vdW-DF-cx gives AlFeSn in No. 107 ((001) in-plane biaxial strain of +2.25%, no out-of-plane cell relaxation) a magnetic moment of 0.33 μB per atom.

LDA predicts that C6H6INO in No. 4 (at 0.5 gigapascals) (remark: doubtful) has a me* of 5.51 m0.

LDA gives sodium tetrafluoroaurate(III) in No. 123 a near-Fermi-level density of states (DOS, window half-width ≈ 0.2 eV) of 0.159 states/eV per atom.

MACE-MPA-0 (machine-learned potential) predicts that wurtzite-stannite Cu2GeHgS4 (biaxial ε∥ = +0.75%, (010) plane) has a strain energy per atom of 0.732 meV/atom and a mean biaxial stress (tension positive) of 0.758 GPa.

r2SCAN+rVV10 predicts that C6H4BrNO2 in No. 1 (at 2 gigapascals) has a theoretical band gap of 3.25 eV.

PBE0 gives Al4GeSb2Se in No. 121 a theoretical lowest direct bandgap of 1.969 eV.

HSE06 predicts that LaO6PtSb in No. 149 has a cell volume per atom of 13.8 A^3/atom.

PET-OMat-S (machine-learned potential) gives FePd3Pt3 in No. 8 a lowest zone-centre optic mode frequency (negative when imaginary) of 69.55 1/cm.

PBEsol predicts that perovskite yttrium orthoscandate has a median of the energy distribution of optical transitions of 8.142 eV.

r2SCAN gives PtRu3 in No. 44 (sheared by +3% between the [100] and [010] axes) a mean nearest-neighbour distance of 2.628 Å, a shortest center-to-vertex distance in the Ru coordination polyhedron of 2.618 Å and a maximum distance from Ru to its first-shell neighbors of 2.735 Å.

r2SCAN+rVV10 gives Mo4S2Se5Te in No. 156 a formation energy from the elements of -0.74 eV atom⁻¹.

HSE06 gives AlNi2Pt3 in No. 65 a near-Fermi-level density of states (DOS, window half-width ≈ 0.4 eV) of 0.241 states/eV per atom, a near-EF spin polarization of -19.83 % and a maximum local spin moment of 1.327 μ_B.

LDA gives Mg5TiZr4 in No. 123 a near-Fermi-level density of states (DOS, window half-width ≈ 0.2 eV) of 0.723 states/eV per atom.

PBE+U gives Gd2Ge5Ru4 in No. 63 a formation energy from the elements of -0.40 eV atom⁻¹.

PBEsol+SOC gives Zr2NbB4 in Immm a near-Fermi-level density of states (DOS, window half-width ≈ 0.2 eV) of 0.387 states/eV per atom.

PBEsol predicts that Ni5Zn in No. 65 (uniaxial ε_[100] = +3%, ε⊥ = 0) has a theoretical band gap of 0.00 eV.

PBE0 predicts that Bi2Sb4SeTe8 in No. 156 has a theoretical lowest direct bandgap of 1.000 eV.

PET-OMAD-S (machine-learned potential) gives LiSe2V in No. 160 (biaxial ε∥ = -0.75%, (0001) plane) a strain energy per atom of 1.160 meV/atom and a mean biaxial stress (tension positive) of -1.528 GPa.

r2SCAN+rVV10 predicts that Al4Ir2Mn in No. 166 has a magnetic moment of 0.48 μB per atom.

HSE06+D3 predicts that C5H5FAtN in No. 11 has an average At-site bond length (first coordination sphere) of 2.420 Å.

PBEsol gives GaMnMo4Se8 in No. 216 (biaxial ε∥ = -3%, (111) plane) a theoretical band gap of 0.00 eV.

HSE06 gives Ca2NSbZn in No. 11 a cell volume per atom of 22.1 A^3/atom.

PBEsol predicts that CoH4K2O10S2 in No. 2 has a maximum local spin moment of 2.608 μ_B and a median of the energy distribution of optical transitions of 10.74 eV.

SevenNet-0 (machine-learned potential) gives HfNaTe4Ti in No. 8 a cell volume per atom of 31.3 A^3/atom.